First-principles data

According to a fit to the RPA's screening (on r²SCAN's bands), AsSe2 (space group P21) has an inverse screening length μ of 1.20 Å⁻¹.
At the a fit to the RPA's screening (on r²SCAN's bands) level, orthorhombic BaSi2 shows an inverse screening length μ of 1.15 Å⁻¹.